DFT results

- O2 Sn1 Zn1 (No. 99), under 2 GPa pressure: r²SCAN+rVV10 direction-averaged hole mass m<sub>h</sub> (harmonic mean) 0.729 m_0
- Cl3 Cs2 I3 Sn2 (No. 115): r2SCAN direction-averaged hole mass m<sub>h</sub> (harmonic mean) 0.045 m_0
- Ba1 O6 Sr1 Ti2 (No. 99): PBEsol (remark: doubtful) direction-averaged hole mass m<sub>h</sub> (harmonic mean) 1.158 m_0
- HfTi3O8 (C222), +2.4% uniaxial strain along [010], other dimensions held: PBE (remark: doubtful) direction-averaged hole mass m<sub>h</sub> (harmonic mean) 2.894 m_0